Calculated properties

crystal & system & functional & remark & result \\
\hline
near-interface Si dangling bond backed by three N, Si3N4 on the polar faces of Al0.25Ga0.75N & 1.0 Å into the amorphous Si3N4 from interface 2, the N face, (000-1), of Al0.25Ga0.75N against Si3N4, total charge 0, reaction: Si-H + H2O → Si-OH + H2 & RPBE & one path at one site in one model; not checked against measurements & energy of the initial state relative to the neutral passivated site alone and H2O in the gas 0.74 eV; energy of the transition state relative to the neutral passivated site alone and H2O in the gas 2.33 eV; energy of the final state relative to the neutral passivated site alone and H2O in the gas 1.01 eV \\
Si•(Si₂Ge) dangling bond near the HfO2/SiO2/Si0.75Ge0.25(001) interface with the Si0.75Ge0.25 held to the Si in-plane lattice & 0.4 Å into the Si0.75Ge0.25 from interface 1, the upper (001) face of Si0.75Ge0.25 against SiO2, total charge 0, reaction: Si-H + H2O → Si-OH + H2 & HISS & one path at one site in one model; the molecule starts bonded to another atom; not checked against measurements & energy of the initial state relative to the neutral passivated site alone and H2O in the gas -1.59 eV \\